| formula | symmetry | system | functional | remark | result |
|---|---|---|---|---|---|
| CaCu2SiS4 | I-42m | - | r2SCAN | - | linear strain along a (%) per 1% increase in volume -0.06; percentage change in lattice constant c for a volume change of 1% 1.13 |
| Sc2O2Se | P63/mmc | - | r2SCAN | - | electron Fröhlich coupling constant 1.30; electron polaron binding energy Ep 83 meV; polaron effective mass m*p (electron) 1.0 m₀; Fröhlich α (holes) 1.31; hole polaron binding energy 84 meV; hole-polaron mass m_pol 1.1 m₀ |
| CoMnP2O7 | P1 | at 300 K | r²SCAN+U | - | intragrain lattice thermal conductivity along a for a grain size of 100 nm 1.8 W/mK; lattice thermal conductivity along the b axis within a single 100 nm grain 1.7 W/mK; κL along c in a single 100 nm grain 1.6 W/mK |
| zircon-type lutetium orthovanadate | I4_1/amd | - | r2SCAN | - | wavenumber of the highest-lying longitudinal polar phonon 972 cm^-1 |
| orthorhombic KGeON | Pca2_1 | - | r2SCAN | - | maximum phonon frequency 864 cm^-1; zone-center wavenumber νLO of the highest longitudinal mode 864 cm^-1; phonon band centre 355 cm^-1; Debye characteristic temperature from the first moment of the phonon spectrum 680 K; largest phonon band gap 260 cm^-1; E_ZPE 65.9 meV per atom |
| testibiopalladite (PdSbTe) | - | - | r2SCAN | - | DOS at EF with SOC 0.45 per eV per atom |
| tetragonal C10H6CaN4O4 | I4_1/amd | - | r²SCAN+rVV10 | - | maximum phonon frequency 3194 cm^-1; phonon band centre 956 cm^-1; Debye characteristic temperature from the first moment of the phonon spectrum 1834 K; largest phonon band gap 1497 cm^-1; E_ZPE 177.8 meV per atom; specific heat cv at 298 K 0.935 J/(g K) |
| orthorhombic NiMnO3H | Cmc2_1 | 300 K | r²SCAN+U | - | median group velocity vg of the heat carriers in the most thermally resistive direction 3.1 km s⁻¹; median lifetime of phonons carrying heat along the worst-conducting direction 34 ps |
| TiCr2 | Fd-3m | - | r2SCAN | - | mean vibrational wavenumber of the Ti sublattice 240 cm^-1; mean vibrational wavenumber of the Cr sublattice 252 cm^-1 |
| monoclinic BiY3S6 | P2_1/m | - | r2SCAN | - | wavenumber ν̃ of the most intense IR line 162 cm^-1; integrated molar absorption coefficient of the strongest IR band 1435 km/mol; total IR intensity 6695 km/mol; wavenumber of the highest-lying longitudinal polar phonon 349 cm^-1 |
| AgCoS2 | R-3m | holes | HSE06 + SOC | - | highest power factor normalised by the relaxation time at 300 K 7.3 ×10¹⁰ W/(m K² s); highest power factor normalised by the relaxation time at 600 K 22 ×10¹⁰ W/(m K² s); highest power factor normalised by the relaxation time at 900 K 39 ×10¹⁰ W/(m K² s) |
| LiHgPO4 | P-421m | - | r²SCAN+rVV10 | - | shortest P–O bond length 1.54 angstrom; shortest Li–O bond length 1.95 angstrom; shortest Hg–O bond length 2.07 angstrom |
| Cu2CdGeSe4 | Pc | - | r²SCAN + SOC | The undoped crystal's own electrons and holes change the coefficient by 10 μV/K or more up to 10¹⁸ per cm³ at 300 K, up to 10¹⁹ at 600 K and up to 10²⁰ at 900 K, and the second set's often at heavier doping and lower temperature too. Those values, of which some even have their sign reversed, hang on the gap, and on giving electrons and holes the same relaxation time. r2SCAN usually makes a gap too narrow. HSE06 gives these bands a gap of 0.85 eV | undoped electrical conductivity over relaxation time at 300 K 0.042 ×10¹⁸ per Ω m s; undoped electrical conductivity over relaxation time at 600 K 0.51 ×10¹⁸ per Ω m s; undoped electrical conductivity over relaxation time at 900 K 1.4 ×10¹⁸ per Ω m s |
| rhombohedral PtY6O12 | R-3 | 600 K | r2SCAN | - | median mean free path of heat-carrying phonons 14 nm; median group velocity of heat-carrying phonons 3.2 km s⁻¹; median heat-carrier lifetime 4.2 ps |
| monoclinic La2OS2 | P2_1/c | - | r2SCAN | - | maximum phonon frequency 446 cm^-1; phonon band centre 199 cm^-1; Debye characteristic temperature from the first moment of the phonon spectrum 383 K; largest phonon band gap 18 cm^-1; E_ZPE 37.1 meV per atom; specific heat cv at 298 K 0.318 J/(g K) |
| orthorhombic AlNa3As2 | Ibam | holes in the valence band | r²SCAN + SOC | - | highest power factor normalised by the relaxation time at 300 K 23 ×10¹⁰ W/(m K² s); highest power factor normalised by the relaxation time at 600 K 40 ×10¹⁰ W/(m K² s); highest power factor normalised by the relaxation time at 900 K 44 ×10¹⁰ W/(m K² s) |